Within DFT-HSE06, CdHg$_2$ZnS$_4$ (space group P3m1) is found to have an energy of formation of -0.54 eV per atom. La5Cu4Zn (space group P4/mmm) was studied in DFT-r2SCAN, where its energy of formation equals -0.16 eV per atom. Within rev-vdW-DF2, H4AlInCl10 (space group P1) is found to have an energy of formation of -0.96 eV per atom. Within SCAN+rVV10, MgRh2Al (space group P4/mmm) (remark: doubtful: it includes the strain energy of another functional's geometry) is found to have an energy of formation of -1.00 eV per atom. Ir7NiSn3Ge (space group Cm) was studied in DFT-HSE06 (remark: doubtful: it includes the strain energy of another functional's geometry), where its energy of formation equals -0.13 eV per atom. Within DFT-r2SCAN, ordered Cd$_{0.8}$Hg$_{0.2}$S (space group Imm2) is found to have an energy of formation of -0.67 eV per atom. Sc$_6$Zr$_3$S$_2$O (space group C2/m) was studied in r²SCAN+D3(BJ), where its energy of formation equals -1.16 eV per atom. Within DFT-PBEsol, CrIr2Rh (space group I-4m2) is found to have an energy of formation of -0.14 eV per atom. Within DFT-PBEsol, Sr$_4$SnSiO$_8$ (space group F222) is found to have an energy of formation of -2.72 eV per atom. Within PET-OMAD-S (machine-learned potential), NaLi$_3$B$_4$C$_4$ (space group P$\bar{6}$m2) is found to have an energy of formation of -0.26 eV per atom. Within r²SCAN+rVV10+SOC, MgHg2S3 (space group Cm) is found to have an energy of formation of -0.74 eV per atom. Within DFT-r2SCAN, FeAsSe (space group P2$_1$/c) is found to have an energy of formation of -0.25 eV per atom. Within PET-OMat-S (machine-learned potential), Ca$_3$Ag$_2$Zn (space group Cmmm) is found to have an energy of formation of -0.29 eV per atom. Within DFT (LDA), Y$_4$ScCu$_5$ (space group P4/mmm) (remark: doubtful: it includes the strain energy of another functional's geometry) is found to have an energy of formation of -0.23 eV per atom. CaMgTaN3 (space group P21/m) was studied in DFT-HSE06, where its energy of formation equals -1.21 eV per atom. Within DFT-HSE06, Sn11Si (space group C2) is found to have an energy of formation of 0.13 eV per atom. Hf$_{11}$ZrFe$_2$Ni$_2$ (space group Amm2) was studied in PET-OMat-S (machine-learned potential), where its energy of formation equals -0.16 eV per atom. Within optB88-vdW, an ultrathin sheet of TaHfS2Se2 (space group #8) (1-layer) is found to have an energy of formation of -1.24 eV per atom. Cu$_3$AgZn$_2$Ge$_2$Se$_8$ (space group C2) was studied in DFT-r2SCAN, where its energy of formation equals -0.41 eV per atom. Within PET-OMat-S (machine-learned potential), Mg$_2$ZnCdS$_3$Se (space group P4/mmm) is found to have an energy of formation of -0.88 eV per atom. Within DFT-PBEsol, Au$_3$CuIn (space group P2$_1$/c) is found to have an energy of formation of -0.10 eV per atom. Within PET-MAD-S 1.6 (machine-learned potential), PbSn$_5$Se$_2$S$_4$ (space group C2) is found to have an energy of formation of -0.46 eV per atom. Within DFT-HSE06, GaPbIO$_6$ (space group P312) is found to have an energy of formation of -0.96 eV per atom. Within DFT-PBEsol, Lu$_2$ZrO$_5$ (space group Cmcm) is found to have an energy of formation of -3.56 eV per atom.